Simulation summary

According to r2SCAN meta-GGA, bcc zirconium(310) surface (outermost layer Zr, subsurface Zr) has an E_surf of 1.6 J/m². Experimentally, Zr (α (hcp), P63/mmc) has a mean surface energy of 1.9 J/m².
According to HSE06 hybrid DFT, an In–Ga defect pair (InGa–GaAs) in zincblende gallium arsenide (remark: another spin is within 0.1 eV) has a net spin magnetic moment ms at defect charge +1 of 1 μ_B and a net spin magnetic moment ms at defect charge 0 of 0 μ_B.
According to r²SCAN+rVV10, AgPuCl4 (space group C2/m) has an exfoliation energy (E_exf) of 11.7 meV/Å^2, a layer exfoliation energy (ΔE_exf) of 54 meV/atom and an interlayer binding energy for an energetically more favourable stacking of 12.7 meV/Å^2.
According to r2SCAN meta-GGA, FeWN2(0001) surface (space group P63/mmc) (outermost layer a half-occupied layer of Fe, subsurface N) has an E_surf of 2.2 J/m².
At the r²SCAN+rVV10 level, vacancy-ordered double perovskite cesium tin(IV) chloride(111) surface (outermost layer CsCl3, subsurface Sn) shows a theoretical Eg(surface) of 3.06 eV.
At the r²SCAN+rVV10 level, platinum diselenide(001) surface (space group Pbca) (outermost layer Se, subsurface Pt) shows an E_surf of 0.2 J/m².
According to HSE06 hybrid DFT, a substitutional Br impurity (BrC) in carbon (space group Fd-3m) has a (0/-) acceptor level above the valence band of 4.23 eV and a (0/-) acceptor level below the conduction band of 1.07 eV.
According to HSE06 hybrid DFT, the (0001) surface of La3ZnAlS7 (space group P63) (ending in S (out of 4 S) over 3 La, from the bulk band edges) has an electron affinity of 2.3 eV.
At the HSE06 hybrid DFT level, a Ta–La defect pair (TaHf–LaHf) in HZO (space group Pc) (atomically ordered alloy) (remark: the host may rearrange around La_Hf–Ta_Hf(+2)) shows a (2+/+) double donor level above the valence band of 0.42 eV and a (2+/+) double donor level below the conduction band of 5.16 eV.
At the r²SCAN+rVV10 level, copper metasilicate(001) surface (space group Pmma) (outermost layer O (out of SiO), subsurface Si (out of SiO) and 2 O) shows a Cu magnetic moment (topmost sites, within atomic spheres) of 0.71 μ_B.
At the r²SCAN with HSE06 band edges level, GaAl3N4 (space group Pmn21) shows a p-type limit of EF − EV of 0.29 eV and an n-type Fermi-level limit below the conduction band edge of -0.04 eV.
At the r²SCAN with HSE06 band edges level, Sr-site Ni (NiSr) in BaSr2O3 (space group P-3m1) shows a 300 K emission peak width (FWHM) for capture of a VBM hole by the -1 charge state of 0.72 eV.
At the r2SCAN meta-GGA level, a neutral S vacancy in SnNbS2 (space group P63/mmc) (S-rich) shows a formation energy before relaxation of 3.90 eV and a change in total magnetization of 0.0 μ_B.
According to r²SCAN+rVV10 with HSE06 band edges, a H interstitial defect (H_i) in Mg2CdZn2Te5 (space group I-4m2) (growth conditions giving the lowest defect formation energy) has a formation energy in the +1 charge state with the Fermi level at the valence band maximum of 0.96 eV and a formation energy in the -1 charge state with the Fermi level at the valence band maximum of 3.05 eV.
At the r2SCAN meta-GGA level, CuAu-ordered copper aluminum disulfide(001) surface (outermost layer a half-occupied layer of Cu, subsurface S, from the bulk band edges) shows an electron affinity of 2.8 eV.
At the r²SCAN with HSE06 band edges level, Bi-site Pm (PmBi) in eulytite-type bismuth germanate (growth conditions giving the lowest defect formation energy) shows a formation energy in the 0 charge state with the Fermi level at the valence band maximum of 0.31 eV.